First-principles data

According to PBE0, the point defect N_O in CdBeO₂ (space group I4̄2d, tetragonal) (12.5% N doping) has a computed largest E_g near the Fermi energy of 2.530 eV, a computed highest occupied to lowest unoccupied eigenvalue gap of 2.530 eV, a M_tot per cell of 1 μ_B and a largest local magnetic moment (spin contribution) of 0.560 μ_B.
At the r²SCAN level, Nb₂TaTiC₃ (space group R3m, rhombohedral) shows an a-axis length of 3.120 Å, a length of lattice vector c of 30.23 Å, a crystallographic density D_x of 8.810 g/cm3, an average nearest-neighbor distance of 2.167 Å and a minimum distance between any two atoms of 2.140 Å.
According to HSE06, Ru2PtCuAl2 (space group P4/mmm) has a computed electronic band gap of 0.00 eV.
At the N12 level, a (010)-oriented surface of CsBC₂F₈ (space group P2₁/m, monoclinic) (film 11.3 angstroms in thickness) shows an electron affinity (EA) of 1.33 eV.
At the GGA-PBEsol level, L12 InPt₃ (space group Pm3̄m, cubic) shows a mean density of states in a window of roughly ±0.4 eV centred on E_F of 0.693 states/eV per atom.
At the r2SCAN+D3(BJ)-ATM level, the point defect Vac_N⁰ (next to 2 In, 2 Sc and 2 Y) in InSc₅Y₂N₈ (space group P4/mmm, tetragonal) (supercell size: 32 atoms, reference: pure elements) shows a formation energy E_f of 2.55 eV.
At the r2SCAN+rVV10 level, the point defect Zn_Al in AlCu₄CoRu₂ (space group R3m, rhombohedral) (substitution level 1/4) shows a ΔE_sub of 1.07 eV.
At the GGA-PBEsol level, a (101)-oriented surface of YGeS (space group P4/nmm, tetragonal) (film 6.9 angstroms in thickness) shows a γ_surf of 0.91 J/m^2.
According to HSE12, WZnCd₂O₆ (space group P2₁/c, monoclinic) has a computed E_g (direct) of 4.483 eV.
According to HISS, a (100)-oriented surface of Zn₃Mg₂S₅ (space group I4̄m2, tetragonal) (film 7.7 angstroms in thickness) has a computed E_g (direct) of 4.351 eV.
At the LDA level, a neutral Co vacancy (site 3 of 3) in V2Co3NiSi6 (space group R3m) (36-atom cell) shows a mean density of states in a window of roughly ±0.4 eV centred on E_F of 0.507 states/eV per atom.
According to r²SCAN, a (100)-oriented surface of Mo₂V₇ (space group C2/m, monoclinic) (film 9.0 angstroms in thickness) has a mean density of states in a window of roughly ±0.2 eV centred on E_F of 1.092 states/eV per atom.
At the LDA level, the point defect W_Nb (3-fold site) in CuNb₂CS₂ (space group P3m1, trigonal) (substitution level 1/8) shows a mean density of states in a window of roughly ±0.4 eV centred on E_F of 0.292 states/eV per atom.
At the LDA level, a 2D form of BiTeSe₄ (space group P1̄, triclinic) (number of layers: 1) shows a WF of 5.71 eV.
At the GGA-PBEsol level, the point defect P_C in TiZr₂C (space group P6̄m2, hexagonal) (substitution level 1/8) (remark: doubtful: the average over energy may be far from the value at the Fermi level itself, and can even change the other way) shows a mean density of states in a window of roughly ±0.4 eV centred on E_F of 0.876 states/eV per atom.
According to TASK, a (110)-oriented surface of NiZrB₄ (space group Cmmm, orthorhombic) (film 11.2 angstroms in thickness) has a mean density of states in a window of roughly ±0.2 eV centred on E_F of 0.281 states/eV per atom.